DFT results

When the Zr–Al complex (Zr(In)–Al(In)) in bixbyite In2O3 (Ia-3) (charge state +1, on the In site with 6 O neighbors at 2.18 Å and the In site with 6 O neighbors at 2.13–2.23 Å) is calculated with r2SCAN (remark: such values missed their lab check, which had only other elements), the defect-induced change in the 3d binding energy of one indium atom 2.7 Å from the center of the defect (initial-state model, relative to the perfect crystal) is 0.41 eV, the defect-induced change in the 3d binding energy of one indium atom 3.8 Å from the center of the defect (initial-state model, relative to the perfect crystal) is 0.29 eV, the defect-induced change in the 3d binding energy of one indium atom 3.9 Å from the center of the defect (initial-state model, relative to the perfect crystal) is 0.47 eV, the defect-induced change in the 3d binding energy of one indium atom 4.4 Å from the center of the defect (initial-state model, relative to the perfect crystal) is 0.24 eV, the defect-induced change in the 3d binding energy of one indium atom 4.6 Å from the center of the defect (initial-state model, relative to the perfect crystal) is 0.24 eV and the defect-induced change in the 3d binding energy of one indium atom 5.3 Å from the center of the defect (initial-state model, relative to the perfect crystal) is 0.42 eV.
We ran r2SCAN on the Sn–C complex (Sn(In)–C(P)) in ZB InP (charge state 0) (remark: such values missed their lab check, which had only other elements; one k-point can split like atoms by about 0.3 eV) and found that its mean initial-state In 3d binding energy shift of 3 atoms at 2.8 Å from the defect centre, relative to the pristine crystal is -0.08 eV, its mean initial-state P 2p binding energy shift of 3 atoms at 3.2 Å from the defect centre, relative to the pristine crystal is 0.29 eV, its mean initial-state P 2p binding energy shift of 6 atoms at 4.3 Å from the defect centre, relative to the pristine crystal is -0.06 eV, its mean initial-state P 2p binding energy shift of 2 atoms at 5.1 Å from the defect centre, relative to the pristine crystal is -0.07 eV, its mean initial-state In 3d binding energy shift of 3 atoms at 5.3 Å from the defect centre, relative to the pristine crystal is 0.14 eV and its mean initial-state In 3d binding energy shift of 2 atoms at 5.9 Å from the defect centre, relative to the pristine crystal is -0.09 eV.